Calculated properties

[RPBE on r2SCAN geometries] cubic Rh (Fm-3m), Ag in solid solution (remark: the same calculation in r2SCAN missed its lab check on differences between solutes): equilibrium activation enthalpy of vacancy-assisted diffusion, with its most stable site as the zero of energy = 3.25 eV
[r2SCAN + a Boltzmann size-effect model] CsCl-type LuPd (Pm-3m), (111) top surface, current in that plane and perpendicular to [10-1], single crystal with fully diffuse surfaces (remark: not checked against measurements; its bulk resistivity comes from a calculation that missed its lab check): electrical resistivity as a 5 nm thin film at 295 K = 17.8 micro-ohm cm, electrical resistivity as a 10 nm thin film at 295 K = 12.7 micro-ohm cm, electrical resistivity as a 20 nm thin film at 295 K = 10.1 micro-ohm cm
[r2SCAN on r2SCAN+rVV10 geometries] bare AlN (10-10) substrate, reacted H2 (split into H (on N) and H (on Al)), coverage 1.08 per nm² (remark: other products may be lower): ΔVL on adsorption with respect to the adsorbate-free substrate = 0.19 eV
[ωB97M-V//ωB97X-D3(BJ)] dissociative attachment of a free electron to HCOOH (gas phase, products O2CH⁻ and H), parent molecule: formic acid (remark: not checked against measurements): reaction threshold energy from thermochemistry at 0 K = 1.26 eV
[rev-vdW-DF2//r2SCAN+rVV10] hydroxylated monoclinic ZrO2(-111) surface bearing 4.5 bridging OH/nm², etch step *Zr + *OH + HI(g) → *Zr-I + H2O(g) (HI turning OH into H2O), 1.33 nm² cell (remark: not checked against measurements): ΔE_ads before reaction (negative if bound) = -0.41 eV, reaction energy from the separated reactants to the separated products = -0.65 eV, ΔE from separated reactants to adsorbed products, prior to desorption = -1.43 eV, energy to desorb the gaseous product = 0.78 eV
[PBEsol + Boltzmann transport with a constant relaxation time] CsCl-type LuIr, r2SCAN structure (remark: the same calculation in r2SCAN missed its lab check on Hall coefficients for a constant mean free path; the mean Hall coefficient's sign depends on the scattering that is assumed): 295 K ordinary Hall coeff. (low field, − for electrons, + for holes) = 4.78 ×10⁻¹⁰ m³/C
[ωB97M-V/SMD//B3LYP-D4] the first intermediate in the aqueous cleavage of the Ge-Ge bond of GeH(OH)2-GeH3 (a cluster model of germanium) by F⁻, 3 further explicit waters, etchant at 1 mol/L, associative path; at this point: adduct: WBI of the Ge–Ge bond to the leaving group = 0.93, intrinsic atomic orbital (IAO) charge on the Ge center = 1.05 e, intrinsic atomic orbital (IAO) charge of the departing germanium = 0.25 e, Ge-F WBO (newly formed bond) = 0.30
[r2SCAN+rVV10] initially clean amorphous HfO2 after adsorption of 15.1 HCl/nm², 1.20 nm² cell (remark: a rebuilt layer, which a real surface needn't reach; one patch of a glass that a learned potential made): mean net atomic charge (Bader) before modification, surface Hf that gains 1 added Cl neighbors = 2.66 e, mean net atomic charge (Bader) after modification, surface Hf with 1 added Cl neighbors = 2.70 e, initial mean bond distance to back-bonded O neighbours, intact bonds, for surface Hf that takes up 1 added Cl = 2.073 Å, avg. Hf-O back bond length, modified surface, intact bonds, surface Hf with 1 added Cl = 2.104 Å